| compound | symmetry | case | method | surface energy [J/m2] |
|---|---|---|---|---|
| SrLaMgTaO6 | P21 | (010) surface | r²SCAN | 1.47 |
| CaZnSe<sub>2</sub> (calcium zinc selenide) | Pmn2<sub>1</sub>, #31 | (121) facet | r²SCAN+rVV10 | 0.64 |
| thortveitite-type scandium disilicate | - | (20-1) facet | r²SCAN | 1.12 |
| Mn<sub>12</sub>Ge<sub>5</sub> (manganese germanide) | R32, #155 | (11-23) facet | r²SCAN | 1.43 |